DFT results

- 2×1 reconstruction of the clean Si(001) surface, reaction SnCl2(g) → SnCl2* (addition to dangling bonds; the Sn atom bridges the two sites) at the two atoms of one dimer (bare Ge and bare Ge), A = 2.36 nm² per surface cell: r2SCAN+rVV10 (remark: not checked against measurements) E_rxn (product vs. separated reactants) -1.14 eV
- the reaction WOF2* → WF2* + O* on W(110): rev-vdW-DF2 (remark: this method puts whole depositions too far uphill) reaction energy with each species adsorbed separately -0.64 eV
- Ni(CH3N(CH3)CHCH(CH3)O)* → Ni* + CH3N(CH3)CHCH(CH3)O* on Ni/Si-terminated NiSi(111): optB88-vdW//rev-vdW-DF2 (remark: this method puts whole depositions too far uphill) reaction energy with each species adsorbed separately -0.19 eV
- reaction MoCp2* → Mo(cyclo[CCHCHCHCH])(Cp)* + H* on Si-terminated tetragonal MoSi2(112): rev-vdW-DF2 (remark: this method puts whole depositions too far uphill) reaction energy with each species adsorbed separately -0.98 eV
- Cu (111), bare, reaction SiH(NMe2)3 → Si(NMe2)3* + H* (SiH(NMe2)3 = tris(dimethylamino)silane), A = 0.88 nm² per cell: RPBE//r2SCAN+rVV10 (remark: not checked against measurements) ΔE_rxn (separated reactants → adsorbed products, surface annealed) 1.23 eV
- H-precovered GaN(0001), reaction site excepted, reaction CH3* + H* → CH4(g) (recombinative desorption) at two neighbouring top atoms (In-CH3 and Ga-H), 3/4 ML H, 1.05 nm² supercell: RPBE//r2SCAN+rVV10 (remark: not checked against measurements) reaction energy ΔEr to the isolated products 0.49 eV, reaction energy to the adsorbed products, before desorption 0.73 eV, desorption energy E_des (gaseous product) -0.24 eV
- the reaction AlHBr2* → AlBr2* + H* on Mo(110): RPBE//rev-vdW-DF2 (remark: this method puts whole depositions too far uphill) reaction energy with each species adsorbed separately -0.09 eV
- the reaction Ni(PF3)3* → Ni(PF3)2* + PF3* on Al/Ni-terminated NiAl(110): rev-vdW-DF2 (remark: this method puts whole depositions too far uphill) reaction energy with each species adsorbed separately -0.34 eV
- elementary step Ru(CO)5* → Ru(CO)4* + CO* on the Ru/Si-terminated (110) surface of RuSi in the CsCl structure type: r2SCAN+rVV10//rev-vdW-DF2 (remark: this method puts whole depositions too far uphill) reaction energy with each species adsorbed separately -1.78 eV
- reaction Ti(C2H4)Br3* → TiBr3* + C2H4* on Al-terminated γ-TiAl(110): RPBE//rev-vdW-DF2 (remark: this method puts whole depositions too far uphill; may include the slab's own magnetism) reaction energy with each species adsorbed separately 0.51 eV
- N2H4 + Cl → NH2NH + HCl reaction with all species adsorbed on Ir(111): RPBE//rev-vdW-DF2 (remark: not checked against measurements) reaction energy with each species adsorbed separately 0.72 eV
- loss of one H atom from adsorbed CHCHCHC(CH)CHC to the Rh(111) surface, leaving CCHCHC(CH)CHC* and H*: r2SCAN+rVV10//rev-vdW-DF2 (remark: not checked against measurements; the slab's lower magnetic state isn't used) reaction energy with each species adsorbed separately -0.21 eV
- Ru (0001), bare, reaction Ru(dmbd)(CO)3 → Ru(dmbd)(CO)3* (between the inhibitors; Ru(dmbd)(CO)3 = tricarbonyl(2,3-dimethylbutadiene)ruthenium) at a full inhibitor layer of pyridine (bound by pyridine → pyridine*; 2.5 per nm²), A = 1.57 nm² per cell: r2SCAN+rVV10 (remark: not checked against measurements; other bonds change too; the inhibitors move aside, over an unknown barrier) E(adsorbed products) − E(separated reactants) -2.82 eV
- CaF2(111), ligand transfer F* + Al(CH3)3 → CH3* + AlF(CH3)2, which hands CH3 to a top Ca atom (originally bonded to 7 F), 1.52 nm² cell: rev-vdW-DF2//r2SCAN+rVV10 (remark: not checked against measurements; the ligand ends on another atom) overall reaction energy, separated reactants to separated products 1.07 eV
- β-Si3N4(0001) surface terminated with 6.0 OH nm⁻² and 6.0 NH nm⁻², reaction O-H* + HfCp2Cl2 → O-Hf(C5H5)Cl2* + CpH (HfCp2Cl2 = dichlorobis(cyclopentadienyl)hafnium), A = 1.50 nm² per cell: rev-vdW-DF2//r2SCAN+rVV10 (remark: not checked against measurements; the slab has a lower form) E(adsorbed products) − E(separated reactants) -0.49 eV, overall reaction energy, separated reactants to separated products -0.42 eV, desorption energy E_des of the gas-phase product 0.08 eV
- the reaction Ti(N(CH3)2)2(NH3)* → Ti(N(CH3)2)2* + NH3* on N/Ti-terminated TiN(100): RPBE//rev-vdW-DF2 (remark: this method puts whole depositions too far uphill) reaction energy with each species adsorbed separately -0.01 eV